Au2ScZn2 (P21/m, No. 11) by r2SCAN meta-GGA => volume-normalized absorption cross section of a small nanosphere in water (400–700 nm) 17 μm²/μm³, volume-normalized absorption cross section of a small nanosphere in water (700–1350 nm) 4.1 μm²/μm³
Ir2Si2Th (P4/nmm, No. 129) by r2SCAN meta-GGA => volume-normalized absorption cross section of a small nanosphere in water (400–700 nm) 12 μm²/μm³, volume-normalized absorption cross section of a small nanosphere in water (700–1350 nm) 6.3 μm²/μm³
BiCu3 (P-3m1, No. 164) by r2SCAN+rVV10 => volume-normalized absorption cross section of a small nanosphere in water (400–700 nm) 23 μm²/μm³, volume-normalized absorption cross section of a small nanosphere in water (700–1350 nm) 3.6 μm²/μm³
Ba3Ge2Te6 (I4/mmm, No. 139) by r2SCAN+rVV10 => volume-normalized absorption cross section of a small nanosphere in water (400–700 nm) 11 μm²/μm³, volume-normalized absorption cross section of a small nanosphere in water (700–1350 nm) 11 μm²/μm³